1. antiperovskite La3InN [Pm-3m]: DFT (PBEsol) density of states within about 0.2 eV of the Fermi energy 0.491 states/eV per atom